DFT results

| Formula | Symmetry | System | Theory | Remark | Result |
|---|---|---|---|---|---|
| NbS | P-6m2, #187 | (10-11) facet | r2SCAN+rVV10 | - | surface energy σ 1.41 J/m² |
| TiO(SO₄) | C2/c, #15 | (010) facet | r2SCAN+rVV10 | - | ionisation energy 8.34 eV |
| ThCu4Zn2Al6 | Immm | - | r2SCAN+rVV10 | - | ΔHf -0.31 eV atom⁻¹ |
| BaSn3S4 | P21/m | - | HSE06+D3 | - | ΔHf -1.00 eV atom⁻¹ |
| XA-type Fe₂CoSi | - | (110) facet | r2SCAN meta-GGA | on (110), nearest to Co and Fe | r2SCAN dissociative adsorption energy of NH₃ (adjacent fragments) -1.44 eV |
| ScCu₄In | F-43m, #216 | - | r2SCAN meta-GGA | - | shear modulus of elasticity 68 GPa; modulus of elasticity in tension 172 GPa |
| Co₅Ir₄ | I4/mmm, #139 | - | r2SCAN meta-GGA | - | minimum anti-site pair energy -0.06 eV |
| SrCaSi | Pnma, #62 | (001) facet | RPBE | - | ΔE_O (RPBE) -1.27 eV |
| CoHF₃ | Pnma, #62 | - | r2SCAN+U | - | calculated density 3.45 g cm⁻³; decomposition energy ΔEd (compound minus competing phases) 45 meV atom⁻¹ |
| dolomite-type SrSn(BO₃)₂ | - | - | HSE06 hybrid DFT | - | calculated band gap 5.85 eV |
| anorpiment (As2S3) | P-1 | Hg on As's site | the study of a defect (r2SCAN+rVV10, along one configuration coordinate) | - | FWHM of the defect emission band at 300 K 0.40 eV; Huang–Rhys parameter S of the defect center 22.7 |
| GdFeNi4 | P-6m2 | (10-11) surface | r2SCAN meta-GGA | - | surface energy σ 1.99 J/m² |